Simulation summary

rev-vdW-DF2 predicts that the reaction N2O* → N2* + O* on Ru(0001) precovered with 1.3 DMBD per nm² (1.59 nm² cell, dmbd: 2,3-dimethylbutadiene) (remark: not checked against measurements) has an energy of reaction with all species adsorbed separately of -2.85 eV.

optB88-vdW//rev-vdW-DF2 gives the decomposition of chemisorbed or physisorbed Hf(NH3)F4 to surface-bound Hf(NH3)F3 and F on Hf/N-terminated HfN(100) (remark: this method puts whole depositions too far uphill) an energy of reaction with all species adsorbed separately of 0.59 eV.